Calculated properties

compound & space group & method & result & lab value \\
\hline
YLiSiO4 & P21/c, #14 & DFT (r2SCAN) & crystal density 3.76 g cm⁻³; ΔE vs. competing phases -8 meV atom⁻¹; cohesive energy of the solid 6.37 eV per atom & - \\
Mo2CaO4 & I-4m2, #119 & DFT (r2SCAN) & crystal density 6.02 g cm⁻³; ΔE vs. competing phases 172 meV atom⁻¹; cohesive energy of the solid 5.73 eV per atom & - \\
TaNiSr2O6 & I4/m, #87 & DFT (r2SCAN) & crystal density 7.07 g cm⁻³; ΔE vs. competing phases 28 meV atom⁻¹; cohesive energy of the solid 6.07 eV per atom; DOS at EF 0.08 per eV per atom & - \\
cobalt dioxide & Pnma, #62 & DFT (r2SCAN) & crystal density 5.49 g cm⁻³; ΔE vs. competing phases 17 meV atom⁻¹; cohesive energy of the solid 4.57 eV per atom; DOS at EF 0.06 per eV per atom & - \\
magnesium hexafluorosilicate & P312, #149 & DFT (r2SCAN) & crystal density 3.21 g cm⁻³; ΔE vs. competing phases 11 meV atom⁻¹; cohesive energy of the solid 5.06 eV per atom & - \\
TaFe2Si & Fm-3m, #225 & DFT (r2SCAN) & crystal density 10.73 g cm⁻³; ΔE vs. competing phases 107 meV atom⁻¹; cohesive energy of the solid 5.78 eV per atom; DOS at EF 0.26 per eV per atom & - \\
Fe4Cu2Tl4O9 & Cm, #8 & DFT (r2SCAN) & crystal density 6.78 g cm⁻³; ΔE vs. competing phases 55 meV atom⁻¹; cohesive energy of the solid 4.34 eV per atom & - \\
ReMnSi & Pnma & DFT (r2SCAN) & crystal density 10.79 g cm⁻³; cohesive energy of the solid 5.41 eV per atom; DOS at EF 0.127 per eV per atom & - \\
CsCl-type cesium bromide & - & rev-vdW-DF2 & crystal density 4.53 g cm⁻³ & density = 4.44 g/cm³ (cubic) \\
Au2AgI3 & C2/m, #12 & r²SCAN+rVV10 & crystal density 7.73 g cm⁻³; ΔE vs. competing phases 6 meV atom⁻¹; cohesive energy of the solid 2.64 eV per atom & - \\
GaO3C3N3 & Cm, #8 & r²SCAN+rVV10 & crystal density 2.32 g cm⁻³; ΔE vs. competing phases 289 meV atom⁻¹; cohesive energy of the solid 5.46 eV per atom & - \\
ThPtSn & P63mc & DFT (r2SCAN) & crystal density 12.33 g cm⁻³; ΔE vs. competing phases 100 meV atom⁻¹; cohesive energy of the solid 6.04 eV per atom; DOS at EF 0.10 per eV per atom & - \\